Calculated properties

A Fe-on-Si substitution in 3C-SiC (q = -1, 5 unpaired spins) was studied in hybrid DFT (HSE06) (remark: its small supercell probably lowers the symmetry), where its isotropic on-site force constant of Fe equals 18.2 eV/Å².